First-principles data

r2SCAN run on Sr-Ca-Zn compound SrCaZn2 (No. 38) finished: states at the Fermi level = 0.77 per eV per atom
r2SCAN+rVV10 run on bismuth tin telluride BiSn5Te4 (No. 139) finished: mean Bader basin volume (Bi) = 34.9 Å³, mean Bader basin volume (Sn) = 26.2 Å³, mean Bader basin volume (Te) = 37.0 Å³
r2SCAN run on La-Ag-Al compound La2Ag7Al3 (No. 10) finished: bulk modulus = 88 GPa
r2SCAN run on Nd2B8O15 (P2/c) finished: distance to the next valence band = 0.10 eV